DFT results

r2SCAN meta-GGA gives Y2Pt4ZnPb3 (space group P-4m2) a mass per unit volume of 12.57 g/cc, a mean nearest-neighbor separation of 2.792 angstrom, an a-axis lattice constant of 4.146 angstrom, a unit-cell parameter c of 12.64 angstrom and an average distance from the Pb site to its first coordination shell of 2.784 angstrom.
DFT (PBEsol) gives BaNbB4 (space group P6/mmm) (cell parameters taken from CaNbB4) a D(E) averaged from about 0.2 eV below to about 0.2 eV above EF of 0.343 states/eV per atom, a Voigt–Reuss–Hill shear modulus of 199.9 GPa, a VRH-averaged elastic modulus E of 482.9 GPa, an elastic tensor component C11 of 510.1 GPa, an elastic tensor component C12 of 132.5 GPa and an elastic tensor component C13 of 156.9 GPa.
DFT (PBEsol) gives HfFe4Pt (space group F-43m) (spins up-up-down-down) a D(E) averaged from about 0.2 eV below to about 0.2 eV above EF of 1.708 states/eV per atom, a maximum atom-resolved spin moment of 1.536 μ_B and an energy relative to the FM-initialized state of 189.1 meV per Fe atom.
DFT-LDA predicts that Si5GeSb8 (space group Cc) (remark: doubtful: it includes the strain energy of another functional's geometry) has a formation energy from the elements of 0.33 eV per atom.